Calculated properties

formula & symmetry & case & functional & remark & result \\
\hline
amorphous In-Ga-Zn oxide (In:Ga:Zn = 2:1:1) & - & O atom (bonded to 2 In and 1 Ga at 1.81 to 2.16 Å), defect-free, quenched sample 6 & r2SCAN with semicore states & such values missed their lab check; a learned potential made the glass & nuclear quadrupole coupling constant C_Q of ¹⁷O 2.99 MHz \\
4H-SiC & P63mc & O on C's site next to interstitial O, in its lowest form at each charge & HSE06 & not checked against measurements & relaxation volume of the defect with charge 0 9.8 Å³; rate of change of formation energy with (001) in-plane biaxial tensile strain at charge 0 -255 meV/%; strain derivative of the defect formation energy for uniaxial stress along [100] (tensile strain positive), charge state 0, minimum over defect orientations -145 meV/%; rate of change of the formation energy with uniaxial-stress tensile strain along [100], q = 0, highest value over orientations -13 meV/% \\
beta-Si3N4 & P63/m & C on N's site next to P on Si's site, charge -1, spin 1/2, on the N site with 3 Si at a mean 1.74 Å, about Cs symmetry, nucleus: Si with 4 N at 1.74 to 1.77 Å, 3.02 Å from the atom with the most spin & DD-PBE0 on HSE06 geometries & this charge is never the stable one; the isotropic part lacks core polarization & isotropic HFCC of ²⁹Si -29.7 MHz; anisotropic ²⁹Si hyperfine constant b (A∥ = a + 2b) -1.32 MHz \\
t-phase (P42/nmc) ZrO$_{2}$ with Ge dopants on 3.12% of cation sites and non-charge-compensating vacancies on 3.12% of O sites & - & relaxed lattice parameters and positions (zero stress), one Zr$_{31}$GeO$_{62}$ SQS, no configurational averaging & HSE06 & not checked against measurements & shortest axis of the pseudocubic unit cell 5.075 Å; intermediate pseudocubic lattice parameter 5.076 Å; longest pseudocubic axis 5.195 Å \\
Si & Fd$\bar{3}$m, #227 & Li occupying an interstitial site at a (111) extrinsic fault, charge state +1 & r2SCAN (VASP) & - & q$_{Bader}$(Li) at the lowest-energy site in or beside the fault 0.9 e; d$_{min}$(Li–Si) at the lowest-energy site in or beside the fault 2.568 Å; Bader charge of Li far from the fault 0.8 e; shortest nearest-neighbour distance d(Li–Si) at a site remote from the fault 2.438 Å \\
amorphous InGaZnO4 of low density (4.75 g/cm³) & - & O atom (bonded to 2 In and 1 Ga; 2.95 Å from the defect) at interstitial H (charge -1; as a hydroxyl; nearest metals Ga at 2.4 Å, Zn at 2.7 Å, In at 2.7 Å, In at 2.9 Å and Ga at 2.9 Å) & LAK on r2SCAN geometries & such values missed their lab check; a learned potential made the glass; it may ionize in a larger cell; metals trap two of the electrons, and in HSE06 such forms are almost never as stable as charge +1; the sign means little, as η is near 1 & nuclear quadrupole coupling constant C_Q of ¹⁷O -4.06 MHz \\
the gas-phase dissociation SiCl2Br2 → SiClBr2 + Cl & - & - & ωB97M-V//ωB97X-D3(BJ) & not checked against measurements & 0 K bond dissociation energy 4.62 eV \\
zinc-blende SiGe & F-43m & vacancy of Ge next to a vacancy of Si, an ordered alloy, charge -3, spin 1/2, about C1 symmetry, nucleus: Si with 4 Ge at 2.41 to 2.45 Å, 5.57 Å from the atom with the most spin & r2SCAN on HSE06 geometries & sensitive to the k-mesh & N↑ − N↓ in the atom's Voronoi cell 0.030 electrons \\
amorphous SiO$_{2}$ surface with an OH density of 4.1 nm⁻² & - & reaction O-H* + Hf(OiPr)4 → O-Hf(OiPr)3* + iPrOH (Hf(OiPr)4 = tetraisopropoxohafnium) at a full inhibitor layer of acetic acid (bound by AcOH + OH* → C2H3O2* + H2O; 3.4 per nm²), 1.45 nm² supercell, gas pressure 10 Pa & transition-state theory on optB88-vdW//r2SCAN+rVV10 & not checked against measurements; from a constrained structure, not a true saddle; one patch of a glass that a learned potential made; the slab has a lower form; the true top may be higher; with estimated vibrations & Arrhenius activation energy of the reaction from the adsorbed state at 250 °C 0.87 eV; base-10 logarithm of the unimolecular rate constant from the adsorbed state in s⁻¹ at 250 °C 5.6; log k$_{b}$ (base 10, backward reaction, s⁻¹) at 250 °C 9.1; log10 of the reaction probability per surface collision at 250 °C -0.1 \\
the gas-phase dissociative electron attachment e⁻ + InCl2(NSi2H6) → InCl(NSi2H6) + Cl⁻ & - & - & PBE0-D3(BJ)//ωB97X-D3(BJ) & not checked against measurements & thermodynamic threshold (T = 0 K) 0.21 eV \\
HI adsorbed on Si-terminated tetragonal MoSi2(112) precovered with 14.5 O per nm² & - & 1.24 nm² cell & rev-vdW-DF2 & the surface itself rearranges; the layer has a lower arrangement that the search missed; may include a further rebuilding of the surface & shortest I–Si bond length between adsorbate and surface 2.86 Å; I-H bond length of the adsorbed species 1.64 Å \\
Ir(cod)Cp/purge/HCOOH/purge cycle for thermal ALD of Ir on Ir(111) & - & doses: 10 Pa for 2 s then 100 Pa for 10 s, with 5 s purges, cod: 1,5-cyclooctadiene & a mean-field microkinetic model on rev-vdW-DF2 (worse than guessing on published processes) & this model missed its lab check; the model has no sink for the precursor's carbon, so any that stays limits growth; no growth of Ir, with solid C favoured; that may be false, as this functional puts deposition too far uphill & net Ir deposition per ALD cycle at 100 °C 0.00 atoms/nm²; net Ir deposition per ALD cycle at 200 °C 0.00 atoms/nm²; net Ir deposition per ALD cycle at 300 °C 0.00 atoms/nm²; net Ir deposition per ALD cycle at 400 °C 0.00 atoms/nm² \\
gas-phase reaction ZrF3Cl → ZrF3 + Cl & - & - & ωB97M(2)//PBE0-D3(BJ) & not checked against measurements & reaction enthalpy for bond cleavage at 298 K 492.2 kJ mol⁻¹ \\
hydroxylated monoclinic HfO2(-111), with 2.3 terminal OH and 2.3 bridging OH per nm² & - & F atom (in F5W; bonded to W, and to Hf of the surface; F-W 2.10 Å, F-surface Hf 2.13 Å; one of 2 alike) of the adsorbed product of the step O-H* + WF6 → O-WF5* + HF, coverage 0.76 per nm² & PBEsol ΔSCF on r2SCAN+rVV10 geometries & not checked against measurements; the product may have lower forms & F 1s binding energy minus that of F bonded to W in gaseous WF$_{6}$ -3.48 eV \\
CH$_{2}$CCHCCH$_{2}$ on Mo(111) & - & - & optB88-vdW//rev-vdW-DF2 & the same calculation in rev-vdW-DF2 missed its lab check & reaction energy of formation from gaseous CH$_{4}$ and gaseous H$_{2}$ 3.96 eV \\
clean Ru(0001) slab & - & etch step HBr(g) → Br (on 3 Ru) + H (on 3 Ru) (HBr breaking its H-Br bond), surface unit cell of 1.01 nm² & RPBE//r2SCAN+rVV10 & not checked against measurements & reaction energy referenced to the separated reactants -1.85 eV \\
IrTi & P4/mmm, #123 & crystal structure from r2SCAN & r2SCAN & the lattice has imaginary phonons at 295 K in one or more functionals & a-axis ρ₀λ figure of merit in the constant-mean-free-path approximation 8.01 ×10⁻¹⁶ Ω m²; resistivity–mean free path product for transport along c, constant-λ approximation 5.30 ×10⁻¹⁶ Ω m²; resistivity times electron mean free path (same λ for all states, from the directional mean of the conductivity) 6.85 ×10⁻¹⁶ Ω m² \\
dissociation of adsorbed CH$_{3}$N(CH)CH$_{3}$ into adsorbed CH$_{3}$N(C)CH$_{3}$ and H on W(110) & - & - & rev-vdW-DF2 & - & carbon-hydrogen distance in the activated complex (bond being broken) 1.65 Å; magnitude of the TS imaginary frequency with the slab atoms held fixed 812 1/cm; net Bader charge on the adsorbate in the activated complex -0.90 e; ΔE$_{ZPE}$‡ for the forward reaction -0.11 eV \\
splitting of the Si–H bond of the silicon-mimicking cluster Si(SiH$_{3}$)$_{3}$-H by a water molecule with H$_{3}$PO$_{4}$ assisting in aqueous media & - & 3 extra explicit H2O, [etchant] = 1 M, direct route, no adduct & PBE0-D3(BJ)/SMD//B3LYP-D4 & this method missed its lab check; the change with temperature is unreliable & per-bond log10 TST rate (rate in s⁻¹) for 1 M etchant at T = 80 °C -9.6; per-bond log10 TST rate (rate in s⁻¹) for 1 M etchant at T = 160 °C -7.4 \\
monolayer WS$_{2}$ on monolayer MoS$_{2}$ at 0° twist with AbA BcB stacking & - & registry given bottom first, anions in caps, strained to a shared lattice constant a & LDA & not checked against measurements & valence band edge E$_{v}$ relative to the vacuum above the top surface -5.565 eV; conduction band minimum relative to the top vacuum level -4.367 eV \\
bixbyite In$_{2}$O$_{3}$ & Ia$\bar{3}$, #206 & substitutional nickel on the indium site, charge -1, spin 1, on the In site with 6 O at a mean 2.18 Å, about S6 symmetry, nucleus: In with 6 O at 2.15 to 2.23 Å, 3.3 Å from the atom with the most spin, mean of 6 alike & HSE06 & - & quadrupolar coupling constant C$_{Q}$ of ¹¹⁵In -99.8 MHz; asymmetry parameter η 0.82; N↑ − N↓ in the atom's Voronoi cell 0.000 electrons; net s-electron spin within the atom's projector augmented-wave sphere -0.001 electrons \\
amorphous oxide of Ga and Zn in the atomic ratio 1:5 & - & Zn atom (bonded to 4 O; 2.86 Å from the defect) at an O vacancy holding two H (charge 0; as two H on metals; the missing O was bonded to 2 Ga and 1 Zn; nearest metals Ga at 1.7 Å, Zn at 1.9 Å, Ga at 2.9 Å, Zn at 3.4 Å and Zn at 3.6 Å) & HSE06 on r2SCAN geometries & such values missed their lab check; a learned potential made the glass; includes a lasting rearrangement of the glass & ⁶⁷Zn quadrupole coupling C_Q (eQV_zz/h) 19.4 MHz \\
an adlayer of atomic N on Al/Rh-terminated RhAl(110) & - & 1.01 nm² cell & rev-vdW-DF2 & not checked against measurements & mean formation energy per adsorbate at 1.0 per nm², against N$_{2}$(g) 0.04 eV; mean formation energy per adsorbate at 4.0 per nm², against N$_{2}$(g) 0.07 eV \\
zinc-blende GaAs & F-43m & vacancy of Ga, charge -3, atom: Ga with 4 As at 2.42 to 2.49 Å, 3.9 Å from the defect & PBEsol ΔSCF on r2SCAN geometries & such values missed their lab check, which had only other elements; one k-point can split like atoms by about 0.3 eV & Ga 2p core-level binding energy shift from the defect-free crystal -0.77 eV \\